First-principles data

Compound & Space group & Functional & Result \\
\hline
Mn$_3$K$_4$F$_{10}$ & I4/mmm, #139 & r²SCAN+U & largest spin moment within a sphere 4.23 μB \\
V$_2$MnRb$_2$O$_6$Cl$_2$ & Iba2, #45 & r²SCAN+U & largest spin moment within a sphere 4.10 μB; best other order less best altermagnet -9.8 meV per magnetic atom \\